First-principles data

Formula, Case, Method, Remark, "Lowest segregation energy, referenced to a substitutional site in bulk WSi2 (negative values favour segregation) [eV]"
substitutional P on W sites at the (112)[1-10] symmetric tilt grain boundary of C11b-WSi2, 1 solute atom per 0.82 nm², r²SCAN, not checked against measurements; the solute relaxes over 1 Å off that site, -2.57